{"compound": "monoclinic Hg4O2TeS", "space_group": "No. 8", "method": "DFT (PBEsol)", "remark": "doubtful: the cell and its end members may not have kept one structure", "energy of mixing from Hg2OS and Hg2OTe in the Cm structure [meV/atom]": -2.564}